clean Si0.5Ge0.5(001)-2×1, band of the Si-H stretch of SiH bonded to two Ge and Si (one mode per cell) at the reacting site after the step SiH2Cl2(g) → SiHCl2* + H* (at the two atoms of one dimer (bare Si and bare Si)), 2.5 nm² cell
functional: r²SCAN+rVV10
remark: not checked against measurements; this method's intensities are noisy on Si and Ge, and weak ones by twofold or more; the product may have lower forms
out-of-plane IR intensity per cell: 9.1 km/mol

tetragonal (P42/nmc) Hf0.5Zr0.5O2 with La on 6.25% of the cation sites, Si on 3.12% of the cation sites and compensating vacancies on 1.56% of the O sites, stress-free, one quasi-random Zr15Hf14La2SiO63 cell
functional: r²SCAN+rVV10
remark: this method missed its lab check; the tetragonal cell is distorted, and is tetragonal only on average
mean static relative permittivity at constant strain: 40.1
lowest principal static dielectric constant at constant strain: 23.0
intermediate principal value of the clamped static dielectric tensor: 41.1
maximum principal value of the clamped static dielectric tensor (constant strain): 56.2

aqueous cleavage of the Si-Si bond of SiH(NH2)2-SiH3 (a cluster model of silicon-rich nitride) by HF2⁻, 3 further explicit waters, etchant at 1 mol/L, associative path
functional: ωB97M-V/SMD//B3LYP-D4
remark: this method missed its lab check; probably overstates the barrier, as another protonated group would leave first
gas-phase electronic energy term in the Gibbs free energy barrier ΔG‡ at 25 °C: 24.6 kJ mol⁻¹
ΔΔG‡_solv (continuum model, 25 °C): 18.4 kJ mol⁻¹
ZPE correction to the activation free energy at 25 °C: 2.4 kJ mol⁻¹
thermal enthalpy component of the free energy barrier at 25 °C: -5.0 kJ mol⁻¹
entropy correction (-TΔS) to the Gibbs activation energy at 25 °C: 15.4 kJ mol⁻¹

amorphous Al2O3 with 7.2 OH per nm², trimethoxy(phenyl)silane adsorbed, 2.22 nm² cell, gas at 10 Pa
functional: transition-state theory on HSE06-D3(BJ)//r²SCAN+rVV10
remark: not checked against measurements; one patch of a glass that a learned potential made; the slab has a lower form
log10 θeq of the intact molecule at 250 °C, neglecting reactions: -1.5

Cu(111) (clean surface), reaction C6H13S* + H2O → HexSH + OH* at a full inhibitor layer of hexanethiol (bound by HexSH → C6H13S* + ½ H2; 6.1 per nm²), 1.48 nm² cell
functional: r²SCAN+rVV10
q_Bader of the reacting S atom at the transition state: -0.23 e
q_Bader of the reacting O atom at the transition state: -1.18 e
q_Bader of the reacting H atom at the transition state: 0.22 e

zinc-blende aluminium arsenide in F-43m, no. 216, Sb_Al defect, charge +2, no free-carrier scattering, 1e20 defects/cm³
functional: r²SCAN + T-matrix and Boltzmann transport
remark: this method missed its lab check on dopants that give free carriers; the defect's scattering is probably a little low
κL (300 K, boundary MFP 20 nm): 6.88 W/(m·K)
κL (300 K, boundary MFP 100 nm): 14.0 W/(m·K)
κL (300 K, boundary MFP 1000 nm): 23.7 W/(m·K)

clean Ge(001)-(2×1), reaction AsH3(g) → AsH2* + H* (dissociative adsorption) at the two atoms of one dimer (bare Ge and bare Ge), 2.56 nm² cell
functional: r²SCAN+rVV10
TS distance between the As and Ge atoms that become bonded: 2.48 angstrom
TS distance between the H and Ge atoms that become bonded: 2.01 angstrom
TS bond length of the As–H bond that is cleaved: 1.70 angstrom
νi(TS), lower bound: 844 cm⁻¹

O vacancy near the interface of amorphous SiO₂ on one-layer MoS₂, 2.5 Å into the amorphous SiO2 from interface 1, total charge 0, reaction: Si-Si + H2O → Si-OH + H-Si
functional: r²SCAN+rVV10
remark: one path at one site in one model; the reactants have a lower arrangement; only H's modes are counted; not checked against measurements
vibrational zero-point term in the forward activation barrier for ¹H: -0.129 eV
ZPE correction to the forward barrier (D): -0.091 eV
ΔZPE‡_rev (H): -0.056 eV
zero-point shift of the backward barrier, ²H: -0.039 eV
ZPE correction to the reaction energy (H): -0.074 eV
zero-point energy contribution to ΔE of reaction, with deuterium: -0.052 eV

Si-terminated ZrSi₂(021) surface with one Si atom at 5.6 Å depth replaced by Mo, axes c < a < b, Mo relaxes off the site
functional: RPBE on rescaled rev-vdW-DF2 geometries
remark: the same calculation in rev-vdW-DF2 missed its lab check on pure metals
Mo_Si defect formation energy with chemical potentials from solid Mo and solid Si: 1.94 eV

amorphous In-Zn mixed oxide with a molar In-to-Zn ratio of 1:1, O atom (bonded to 2 In and 1 Zn; 3.79 Å from the defect) at an O vacancy (charge 0; the missing O was bonded to 3 In and 1 Zn; nearest metals Zn at 1.9 Å, In at 2.1 Å, In at 2.2 Å, In at 2.7 Å and Zn at 3.3 Å)
functional: HSE06 on r²SCAN geometries
remark: such values missed their lab check; a learned potential made the glass; the structure isn't a minimum in HSE06; it may ionize in a larger cell; the sign means little, as η is near 1
oxygen-17 quadrupolar coupling C_Q: 3.90 MHz

fluorinated (010)-oriented beta-phase Ga₂O₃, fluorine areal density 11.6×10¹⁴ cm⁻², ligand transfer F* + AlCl(CH3)2 → CH3* + AlFCl(CH3), which hands CH3 to a top Ga atom (originally bonded to 3 F and 2 O; already with 1 CH3 in place of as many F), 1.37 nm² cell
functional: r²SCAN+rVV10
remark: the surface is metastable, as it has a lower form
carbon-gallium distance in the transition-state geometry, for the bond that forms: 2.04 angstrom
aluminum-fluorine distance in the transition-state geometry, for the bond that forms: 1.75 angstrom
Al-C separation at the saddle point (bond broken in the reaction): 2.37 angstrom
ω_imag at the TS, lower bound on its absolute value: 60 cm⁻¹

clean Si(001)-2×1, band of the bend of SiH bonded to two Cl and Ge (the higher in wavenumber of 2 such; one mode per cell) at the reacting site after the step SiH2Cl2(g) → SiHCl2* + H* (at the two atoms of one dimer (bare Si and bare Ge)), 2.4 nm² cell
functional: GGA-PBEsol
remark: the product may have lower forms
harm. freq.: 737 cm⁻¹

gas-phase dissociative electron attachment e⁻ + GeHMe2 → GeMe2⁻ + H
functional: ωB97M-V//ωB97X-D3(BJ)
remark: not checked against measurements
thermodynamic energy threshold E_thr at 0 K: 1.76 eV

CoCl2(10-14), reaction Co(acac)2* → Co vacancy + Co(acac)2(g) at a top Co atom (originally bonded to 5 Cl), 1.49 nm² cell
functional: r²SCAN+rVV10
remark: not checked against measurements; another spin state is close in energy
E_des of the etch product: 1.90 eV

wurtzite aluminium nitride, N_Al defect, charge +3, spin 1/2, about Cs symmetry, nucleus: N with 3 N at 1.31 to 1.38 Å, part of the defect, 2.82 Å from the atom with the most spin
functional: DD-PBE0 on HSE06 geometries
isotropic part of the nitrogen-14 hyperfine tensor: 1.73 MHz
¹⁴N anisotropic hyperfine constant b (A∥ = a + 2b): 0.51 MHz
¹⁴N quadrupole coupling constant e²qQ/h: -0.46 MHz
local spin population from Voronoi analysis: 0.012 electrons

OSG (SiCOH) with a Si-CH₂-Si to Si-O-Si ratio of 1:3 (Si₃₂C₁₆O₄₈H₃₂ cell), reaction Si-O + H2O → Si-OH + H-O of one molecule with one Si-O bond, at one 1.63 Å bond picked for a low transition state, with the attacked Si bonded to 4 O, and the leaving O to 2 Si at an angle of 134° to the bond
functional: rev-vdW-DF2 on r²SCAN+rVV10 geometries
remark: the same calculation in r2SCAN+rVV10 missed its lab check on reaction energies; the glass is a bond-switching model
energy of the product minus that of the free molecule plus the empty glass: 0.01 eV

dititanium nitride in P4₂/mnm, no. 136, Ta_Ti defect
functional: r²SCAN
remark: not checked against measurements
solution energy of Ta relative to bulk Ta and bulk Ti: 0.70 eV

hydroxyl-covered monoclinic HfO₂(-111) with OH densities of 2.3 nm⁻² (terminal) and 2.3 nm⁻² (bridging), O atom (bonded to C) of intact adsorbed W(CO)6, coverage 0.76 per nm²
functional: PBEsol ΔSCF on r²SCAN+rVV10 geometries
remark: its lab check passed, but had no case like this; a bond of the surface opens
oxygen 1s ionisation energy referred to the adsorbate-free surface's vacuum level after calibration against a single measured line: 537.89 eV
O 1s CLS relative to the substrate component: 2.54 eV

β-trisilicon tetranitride, Ptᵢ defect, charge +1, spin 1/2, about Ci symmetry, nucleus: Si with 4 N at 1.73 to 1.74 Å, 5.65 Å from the atom with the most spin, mean of 2 alike
functional: PBEsol on HSE06 geometries
remark: the isotropic part lacks core polarization
Fermi-contact hyperfine coupling a for silicon-29: -0.78 MHz
²⁹Si anisotropic hyperfine parameter b (with A∥ = a + 2b): -0.22 MHz

amorphous indium gallium zinc oxide with an atomic ratio of In:Ga:Zn = 5:1:3, O atom (neighbours Ga at 1.84 Å (which has 4 O), Zn at 1.94 Å (4 O), In at 2.08 Å (5 O); 3.46 Å from the defect) at an O vacancy (charge +2; the missing O was bonded to 3 In and 1 Zn; nearest metals Zn at 2.1 Å, In at 2.5 Å, In at 2.8 Å, In at 2.9 Å and Zn at 3.2 Å)
functional: r²SCAN ΔSCF
remark: not checked against measurements; a learned potential made the glass; includes a lasting rearrangement of the glass; without the cell's charged background, about 0.2 eV higher per unit of positive charge
O 1s core-level shift (CLS) from the mean O binding energy in the pristine film: 0.61 eV

zinc-blende indium monoarsenide in F-43m, no. 216, Y_In defect, neutral
functional: r²SCAN + T-matrix and Boltzmann transport
remark: this method missed its lab check; the host's gap nearly or wholly closes in this functional
defect concentration giving ΔκL/κL,0 = −10% at 300 K: 7.8e+18 cm⁻³
defect concentration giving ΔκL/κL,0 = −50% at 300 K: 1.5e+20 cm⁻³

wurtzite GaN in P63mc, Fe on Ga's site next to a vacancy of Ga, charge -2, spin 3, about C1 symmetry, nucleus: N with 1 Fe at 1.84 Å and 2 Ga at 1.86 to 1.87 Å, 1.84 Å from the atom with the most spin
functional: HSE
¹⁴N HFC principal value Aii (lowest in magnitude): 3.85 MHz
¹⁴N principal hyperfine coupling constant (middle by magnitude): 5.66 MHz
¹⁴N HFC tensor principal value of greatest magnitude: 8.38 MHz
core-polarization contribution to the ¹⁴N isotropic hyperfine coupling constant: -2.79 MHz

the aqueous equilibrium [Fe(NH3)2(H2O)4]²⁺ + NH3 ⇌ [Fe(NH3)3(H2O)3]²⁺ + H2O
functional: r²SCAN-D4/SMD//B3LYP-D4 with 12 explicit outer waters
remark: the same calculation in ωB97M-V/SMD missed its lab check; the method's mean absolute error on like measurements is 1.9 log units
log10 of the stability constant at 25 °C: 3.0

180° domain wall on (10-10) in R3c LiNbO₃, the X wall, at +1% biaxial strain across the polar axis
functional: GGA-PBEsol
domain wall width 2ξ from a tanh fit: 2.2 angstrom

adsorbate-free Pt(111), one impact of a neutral 4 eV Xe atom, incident at 45° from the normal, on a line that passes 0.88 Å from Pt at the top and 1.29 Å from Pt at the top, slab at 0 K
functional: r²SCAN molecular dynamics
remark: one trajectory, not a mean
kinetic energy of the retained atoms at the end of the 437 fs run: 0.66 eV
final ΔE_pot (t = 437 fs): 0.82 eV
energy lost to the surrounding solid (modeled as damping) by the end of the simulation at 437 fs: 0.41 eV

clean (0001) surface of ruthenium in comparison with amorphous SiO₂ bearing 4.1 OH per square nanometer, initial uptake of MoCl5 after the inhibitor 3-hexyne (100 Pa; a full layer wherever it stays), precursor at 10 Pa
functional: transition-state theory on r²SCAN+rVV10 (no better than guessing on published processes)
remark: this method missed its lab check on sticking probabilities; first steps on ideal surfaces, not a film's selectivity; one patch of a glass that a learned potential made; the slab has a lower form; this approach missed its lab check on selectivity; uptake on Ru(0001) is rough; uptake on SiO2 may be too low
log10 of the uptake rate ratio of Ru(0001) to SiO₂ at 250 °C: 0.3

splitting of a free IrOBr₂ molecule into neutral IrBr₂ and O fragments
functional: CCSD(T)//ωB97X-D3(BJ)
remark: not checked against measurements; some of this molecule's thresholds have a large triples correction
bond cleavage energy at 0 K: 4.36 eV

decomposition of adsorbed Al(CH₃)₃Br to adsorbed Al(CH₃)₂Br and adsorbed CH₃ on the Mo(110) surface
functional: harmonic transition-state theory on r²SCAN+rVV10//rev-vdW-DF2
remark: the same calculation in rev-vdW-DF2 missed its lab check on barriers; an adsorbate has partly split; a pose with a barely broken bond is lower; the path may rise further; only an estimate, as no saddle converged; a reactant or product has no intact minimum; further bonds break past the saddle
decadic logarithm of the forward rate coefficient in s⁻¹ at 200 °C: 10.7
decadic logarithm of the forward rate coefficient in s⁻¹ at 300 °C: 10.9
decadic logarithm of the forward rate coefficient in s⁻¹ at 400 °C: 11.0

W(110) (clean surface), reaction Mo(cht)(CO)3 → Mo(cht)(CO)2* + CO* (Mo(cht)(CO)3 = tricarbonyl(cycloheptatriene)molybdenum) at a full inhibitor layer of bis(dimethylamino)dimethylsilane (bound by SiMe2(NMe2)2 → SiC4H12N* + C2H6N*; 1.3 per nm²), 1.48 nm² cell
functional: rev-vdW-DF2//r²SCAN+rVV10
remark: not checked against measurements; a spectator ligand has slipped on or left its metal; the inhibitors move aside, over an unknown barrier
final-state energy with products adsorbed, relative to reactants at infinite separation: -2.06 eV

RhSi(011) surface reaction SiI₂OC(CH₃)(CHC(CH₃)(O)) → SiIOC(CH₃)(CHC(CH₃)(O)) + I (all species adsorbed, Si termination, MnP prototype, axes b < a < c)
functional: RPBE//rev-vdW-DF2
remark: not checked against measurements
energy change of the surface reaction, each species adsorbed on its own: -0.60 eV

Zn segregant at the Σ11 (113)[1-10] STGB in fcc Ir, most stable site, one solute atom per 0.86 nm²
functional: r²SCAN
d_min(Zn-Ir) at the Zn solute: 2.55 angstrom
net Bader charge of the Zn solute: 0.67 e
Voronoi volume of the Zn solute: 14.7 Å3

gas-phase reaction SiH2Cl2 + H2O → SiH2Cl(OH) + HCl
functional: transition-state theory on PBE0-D3(BJ)
remark: not checked against measurements; the barrier from the reactants' complex may be much higher
decadic logarithm of the rate per molecule (s⁻¹) at T = 200 °C with 100 Pa of the co-reactant: -3.2
decadic logarithm of the rate per molecule (s⁻¹) at T = 300 °C with 100 Pa of the co-reactant: -2.2
decadic logarithm of the rate per molecule (s⁻¹) at T = 400 °C with 100 Pa of the co-reactant: -1.4